Computed values

Q: What does Boltzmann equation in PBEsol give for BiTiRuO6 (space group P312, trigonal) (temperature: 300) (remark: without scattering by spins)?
A: The PBEsol-BTE ⟨κ_lat⟩ at 300 K is 3.26 W/(m K), the lattice thermal conductivity along the least conductive direction at 300 K (BTE, PBEsol) is 2.73 W/(m K) and the max/min anisotropy ratio of κ_lat at 300 K from Boltzmann transport calculations using the PBEsol functional is 1.29.

Q: What does Boltzmann equation in PBEsol give for CdSiSb2 (space group I-42d) (temperature: 300)?
A: The PBEsol-BTE ⟨κ_lat⟩ at 300 K is 5.22 W/(m K), the lattice thermal conductivity along the least conductive direction at 300 K (BTE, PBEsol) is 4.96 W/(m K), the max/min anisotropy ratio of κ_lat at 300 K from Boltzmann transport calculations using the PBEsol functional is 1.08, the mean relative phonon linewidth at 300 K (BTE, PBEsol) is 1.17 % and the fraction of lattice thermal conductivity due to wave-like tunneling at 300 K from the Boltzmann transport equation with PBEsol is 1.83 %.

Task: estimate the Boltzmann equation in PBEsol result for MgZnS2 (space group P-4m2) (temperature: 300).
Answer: PBEsol-BTE ⟨κ_lat⟩ at 300 K 16.76 W/(m K), lattice thermal conductivity along the least conductive direction at 300 K (BTE, PBEsol) 14.95 W/(m K), max/min anisotropy ratio of κ_lat at 300 K from Boltzmann transport calculations using the PBEsol functional 1.18, mean relative phonon linewidth at 300 K (BTE, PBEsol) 1.19 % and fraction of lattice thermal conductivity due to wave-like tunneling at 300 K from the Boltzmann transport equation with PBEsol 0.72 %

Task: estimate the Boltzmann equation in PBEsol result for columbite calcium metaniobate (temperature: 300).
Answer: PBEsol-BTE ⟨κ_lat⟩ at 300 K 3.48 W/(m K), lattice thermal conductivity along the least conductive direction at 300 K (BTE, PBEsol) 2.67 W/(m K), max/min anisotropy ratio of κ_lat at 300 K from Boltzmann transport calculations using the PBEsol functional 1.89, mean relative phonon linewidth at 300 K (BTE, PBEsol) 2.21 % and fraction of lattice thermal conductivity due to wave-like tunneling at 300 K from the Boltzmann transport equation with PBEsol 16.50 %